{"formula": "GST124(0001)/strontium oxide (100)", "xc": "r2SCAN+rVV10", "interfacial work of separation [J/m2]": 0.343, "d_min (film–substrate) [Å]": 3.50, "interfacial dipole energy [eV]": 0.654}
{"formula": "junction between In0.4375Ga0.5625As0.9375Sb0.0625 and In0.25Al0.75As0.375Sb0.625 on a (001) InP substrate", "xc": "HSE06 + SOC", "CBO (In0.25Al0.75As0.375Sb0.625 − In0.4375Ga0.5625As0.9375Sb0.0625) [eV]": 0.977, "VBO (In0.4375Ga0.5625As0.9375Sb0.0625 − In0.25Al0.75As0.375Sb0.625) [eV]": -0.246, "calculated band gap of In0.4375Ga0.5625As0.9375Sb0.0625 [eV]": 0.539, "calculated band gap of In0.25Al0.75As0.375Sb0.625 [eV]": 1.27}
{"formula": "Al2Hg5Te8", "sg": "I-4m2, no. 119", "xc": "HSE06", "calculated Eg^dir [eV]": 1.12, "calculated Eg^SOC [eV]": 0.84}
{"formula": "Tc4N(100)", "sg": "C2/m, no. 12", "xc": "r2SCAN", "surface formation energy [J/m2]": 2.22}
{"formula": "copper dialuminide (211) on a TiPtSn(110) substrate", "xc": "r2SCAN+rVV10 with HSE06 band edges", "remark": "this method failed a lab check: a barrier's change between two metals on one substrate", "electron barrier height [eV]": 0.617, "hole barrier height [eV]": 0.589}
{"formula": "Ta4MgN3", "sg": "R-3m, no. 166", "xc": "r2SCAN", "crystallographic density Dx [g/cm3]": 13.07, "energy relative to the most stable decomposition products [meV/atom]": 67, "E_coh [eV per atom]": 7.03, "density of states at the Fermi energy [per eV per atom]": 0.31}
{"formula": "silicon(110)–lanthanum monosilicide interface", "xc": "r2SCAN with HSE06 band edges", "electron barrier height [eV]": 0.512, "hole barrier height [eV]": 0.607}
{"formula": "lithium bromide (100)/lanthanum nitride (100), fit 2", "xc": "r2SCAN+rVV10", "interfacial work of separation [J/m2]": 0.410, "d_min (film–substrate) [Å]": 2.04, "interfacial dipole energy [eV]": 0.480}